DFT results

AgLaMgCa [P4mm], neutral Ca vacancy, 32 atoms per supercell by DFT (PBEsol) -> DOS near E_F (about ±0.4 eV) 0.889 states/eV per atom